DFT results

Q: What does HSE06 give for Bi1 O2 Rb1 (R-3m)?
A: The calculated least direct gap is 2.69 eV.

Task: estimate the PBE+U result for Cs2 F5 Ni1 (P4/mmm).
Answer: largest atomic moment 1.03 μB, magnetisation 0.00 T and lead of parallel spins over the best other order -42 meV per magnetic atom

Task: estimate the DFT (HSE06) result for Cd1 F4 Fe1 (C2/c) (start: HSE06).
Answer: band gap of the HSE06 run from which G0W0 starts 2.06 eV

Q: What does r²SCAN give for Ag1 F6 Pt1 (Cmcm)?
A: The net moment is 0.0 μB/atom.

Q: What does r²SCAN give for Ga1 Ge2 Li1 N4 (P2<sub>1</sub>)?
A: The volume is 11 Å³/atom.

Q: What does r²SCAN give for BiGaO3 (Pcca)?
A: The density is 7.80 g/cm³, the energy above competing phases is 16 meV/atom and the cohesive energy is 4.41 eV/atom.

Q: What does r²SCAN give for La2ZrS5 (Pbam)?
A: The bulk modulus is 74 GPa.

Q: What does r²SCAN give for ReBeP (I4mm)?
A: The energy of formation is -0.4 eV/atom.

Q: What does r2SCAN+rVV10 give for Tl4Pb3Se3S2 (R-3m)?
A: The density is 8.11 g/cm³, the energy above competing phases is 14 meV/atom and the cohesive energy is 3.28 eV/atom.

Q: What does r²SCAN give for MnPd2Zn (I4/mmm)?
A: The net moment is 0.0 μB/atom.

Q: What does HSE06 give for LiAuI2 (P3221)?
A: The calculated least direct gap is 4.16 eV.

Task: estimate the r²SCAN result for thortveitite-type Mg<sub>2</sub>P<sub>2</sub>O<sub>7</sub>.
Answer: electronic permittivity by r2SCAN 2.63